Simulation summary

| Crystal | Symmetry | Method | Result |
|---|---|---|---|
| YFeO3 (yttrium orthoferrite) | #167 | hybrid DFT (HSE06) | size of the largest magnetic moment inside any iron atomic sphere 3.98 μ_B |
| HfCoRuIn | #216 | DFT (r2SCAN) | G-modulus 93.8 GPa; E 236 GPa; Poisson ratio (ν) 0.26; mass density 11.9 g cm⁻³; B 161 GPa; universal anisotropy 0.08 |
| PdCuAu2 | #123 | DFT (r2SCAN) | average interband ε₂ between 800 and 2500 nm 28 |
| K2La(NO3)5·2H2O | #43 | DFT (r2SCAN) | calculated E_gap 4.1 eV |